Simulation summary

compound & space group & theory & remark & result \\
\hline
Mn5FeP3 & Ama2 & GGA-PBE & - & largest atomic moment 2.77 μB; magnetisation 0.39 T; size of the spin polarisation at Fermi level 17 %; lead of parallel spins over the best other order -8 meV per magnetic atom \\
Li3Fe5O12 & R3 & r²SCAN+U & the magnetic order is undecided & largest atomic moment 3.84 μB; magnetisation 0.20 T; size of the spin polarisation at Fermi level 15 %; lead of parallel spins over the best other order -60 meV per magnetic atom \\
TaRu3 & #225 & r²SCAN & - & largest atomic moment 1.87 μB; magnetisation 0.75 T; size of the spin polarisation at Fermi level 9 %; lead of parallel spins over the best other order 94 meV per magnetic atom \\
Na2ZnCoO4 & #7 & r²SCAN & - & largest atomic moment 2.96 μB; magnetisation 0.00 T; lead of parallel spins over the best other order -23 meV per magnetic atom \\
Li4AmZrN4 & #164 & r²SCAN & - & largest atomic moment 4.99 μB; magnetisation 0.54 T; size of the spin polarisation at Fermi level 100 %; lead of parallel spins over the best other order 0.0 meV per magnetic atom \\
lead manganese tungstate & #160 & r²SCAN+U & - & largest atomic moment 4.12 μB; magnetisation 0.00 T; lead of parallel spins over the best other order -7 meV per magnetic atom \\
NaCoCl3 & Cc & GGA-PBE & - & largest atomic moment 2.32 μB; magnetisation 0.00 T; lead of parallel spins over the best other order -6 meV per magnetic atom \\
Li2MnF4 & #31 & GGA-PBE & - & largest atomic moment 3.94 μB; magnetisation 0.00 T; lead of parallel spins over the best other order -2 meV per magnetic atom \\